Simulation summary

Within r2SCAN+rVV10, VTeS (C2/m) (remark: the magnetic order is undecided) is found to have a maximum local moment m_max of 1.33 μB, a saturation magnetization of 0.25 T, an absolute spin polarisation at the Fermi level of 53 % and an energy change from FM to the most stable non-FM ordering of -1 meV per magnetic atom.
VSc2CoN4 (P-1) was studied in r2SCAN+rVV10 (remark: the magnetic order is undecided), where its maximum local moment m_max equals 1.93 μB, its saturation magnetization equals 0.14 T, its absolute spin polarisation at the Fermi level equals 15 % and its energy change from FM to the most stable non-FM ordering equals -2 meV per magnetic atom.
Within r²SCAN, AlPt2Mn2Si (P2_1/m) (remark: the magnetic order is undecided) is found to have a maximum local moment m_max of 3.97 μB, a saturation magnetization of 1.04 T, an absolute spin polarisation at the Fermi level of 25 % and an energy change from FM to the most stable non-FM ordering of 3 meV per magnetic atom.
Within r²SCAN, Co3Au (P3) is found to have a maximum local moment m_max of 2.04 μB, a saturation magnetization of 1.27 T, an absolute spin polarisation at the Fermi level of 55 % and an energy change from FM to the most stable non-FM ordering of 23 meV per magnetic atom.
Within r²SCAN, CoRu3As8 (P2/m) is found to have a maximum local moment m_max of 0.84 μB, a saturation magnetization of 0.00 T and an energy change from FM to the most stable non-FM ordering of -18 meV per magnetic atom.
Within r2SCAN+rVV10, NiCr2Se4 (C2/m) is found to have a maximum local moment m_max of 2.79 μB, a saturation magnetization of 0.00 T and an energy change from FM to the most stable non-FM ordering of -43.2 meV per magnetic atom.
Within r²SCAN, Na3FeSc2Ir2O9 (P-6m2) is found to have a maximum local moment m_max of 3.60 μB, a saturation magnetization of 0.00 T and an energy change from FM to the most stable non-FM ordering of -328.4 meV per magnetic atom.
Within r²SCAN, Cu5Co13Y6 (Amm2) (remark: the magnetic order is undecided) is found to have a maximum local moment m_max of 1.69 μB, a saturation magnetization of 0.52 T, an absolute spin polarisation at the Fermi level of 30 % and an energy change from FM to the most stable non-FM ordering of 3 meV per magnetic atom.
CuPdVP2 (Pnma) was studied in r2SCAN+rVV10 (remark: the magnetic order is undecided), where its maximum local moment m_max equals 0.29 μB, its saturation magnetization equals 0.00 T, its absolute spin polarisation at the Fermi level equals 0.00 % and its energy change from FM to the most stable non-FM ordering equals -1 meV per magnetic atom.
Ni20Ca7H23 (Cmmm) was studied in r²SCAN (remark: the magnetic order is undecided), where its maximum local moment m_max equals 0.85 μB, its saturation magnetization equals 0.26 T, its absolute spin polarisation at the Fermi level equals 48 % and its energy change from FM to the most stable non-FM ordering equals 20 meV per magnetic atom.
Within r²SCAN, FeCoNiCuSr2N4 (P2) is found to have a maximum local moment m_max of 2.93 μB, a saturation magnetization of 0.00 T, an absolute spin polarisation at the Fermi level of 100 % and an energy change from FM to the most stable non-FM ordering of -148 meV per magnetic atom.
Al2Co6Y3 (Im-3m) was studied in r²SCAN, where its maximum local moment m_max equals 1.41 μB, its saturation magnetization equals 0.44 T, its absolute spin polarisation at the Fermi level equals 41 % and its energy change from FM to the most stable non-FM ordering equals 55 meV per magnetic atom.